Calculated properties

L12 FeNi3(111) slab in Pm-3m, #221, 4.0 Å thick film
functional: PW91
density of states N(E) averaged over approximately EF ± 0.2 eV: 1.076 states/eV per atom
maximum spin magnetic moment on a single atom: 2.850 μB

cubic Li2AuGa intermetallic in F-43m, #216, (110) surface plane, 10.9 Å thick film
functional: WC
density of states N(E) averaged over approximately EF ± 0.2 eV: 0.355 states/eV per atom

hexagonal NbSeTe in P63mc, #186
functional: rev-vdW-DF2
density of states N(E) averaged over approximately EF ± 0.2 eV: 1.022 states/eV per atom

tetragonal TiNbO4 (titanium niobium oxide) in I-4m2, #119, (100) surface plane, 7.8 Å thick film
functional: PBE+U
density of states N(E) averaged over approximately EF ± 0.2 eV: 0.160 states/eV per atom

hexagonal MoN (molybdenum nitride) in P63/mmc, #194, (11-20) surface plane, 4.2 Å thick film
functional: DFT-r2SCAN
remark: doubtful
density of states N(E) averaged over approximately EF ± 0.2 eV: 0.407 states/eV per atom

hcp Sc(0001) slab in P63/mmc, #194, 5.1 Å thick film
functional: DFT (LDA)
density of states N(E) averaged over approximately EF ± 0.2 eV: 2.765 states/eV per atom

cubic ScPdZnAl intermetallic in F-43m, #216, (110) surface plane, 6.8 Å thick film
functional: DFT (LDA)
density of states N(E) averaged over approximately EF ± 0.2 eV: 0.641 states/eV per atom

orthorhombic GeSiZr(010) slab in Fdd2, #43, 11.4 Å thick film
functional: DFT (LDA)
density of states N(E) averaged over approximately EF ± 0.2 eV: 0.535 states/eV per atom

orthorhombic PtNiGe2 (platinum nickel germanide) in Pmn21, #31
functional: DFT-PBE
density of states N(E) averaged over approximately EF ± 0.2 eV: 0.318 states/eV per atom

trigonal TiW2 intermetallic in P-3m1, #164
functional: DFT-PBE
density of states N(E) averaged over approximately EF ± 0.2 eV: 1.043 states/eV per atom
average vF: 3.759 10⁵ m/s

orthorhombic GePdPtSi(100) slab in Pmn21, #31, 5.4 Å thick film
functional: r²SCAN+rVV10
density of states N(E) averaged over approximately EF ± 0.2 eV: 0.460 states/eV per atom

rhombohedral NiZnSe2 (nickel zinc selenide) in R-3m, #166, (11-20) surface plane, 5.4 Å thick film
functional: DFT-PBE
density of states N(E) averaged over approximately EF ± 0.2 eV: 0.722 states/eV per atom

tetragonal TiRuO4 (titanium ruthenium oxide) in P-421m, #113, (100) surface plane, 9.3 Å thick film
functional: DFT-r2SCAN
density of states N(E) averaged over approximately EF ± 0.2 eV: 0.592 states/eV per atom

L10 AuCu(110) slab in P4/mmm, #123, 8.2 Å thick film
functional: DFT-r2SCAN
remark: doubtful
density of states N(E) averaged over approximately EF ± 0.2 eV: 0.212 states/eV per atom

Ag, thin film exposing the (111) face, thickness ~12 Å, Cu replacing the outermost Ag atoms
functional: DFT-r2SCAN
density of states N(E) averaged over approximately EF ± 0.2 eV: 0.300 states/eV per atom

NbSSe in P63mc, sheet, 2 layers
functional: PBE+D3(BJ)
density of states N(E) averaged over approximately EF ± 0.2 eV: 0.902 states/eV per atom